an O vacancy with 2 N in place of 2 O beside it near the interface of orthorhombic Hf0.5Zr0.5O2(100) on amorphous SiO2, 0.3 Å into the orthorhombic Hf0.5Zr0.5O2 from interface 1
functional: TASK
remark: one site in one model; the defect moves or rebonds away from this site; the same calculation in HSE06 missed its lab check
trap energy above the o-Hf0.5Zr0.5O2 valence band maximum, +6/+5 transition: 0.73 eV

V_O near the interface of orthorhombic Hf0.5Zr0.5O2 with its (100) face on amorphous Al2O3, 0.0 Å into the a-Al2O3 from interface 1
functional: DFT (r2SCAN)
remark: one site in one model; one charge is only metastable; the glass itself may hold the carrier; a lower electronic state wasn't relaxed; the same calculation in HSE06 missed its lab check
trap energy above the o-Hf0.5Zr0.5O2 valence band maximum, -1/-2 transition: 4.91 eV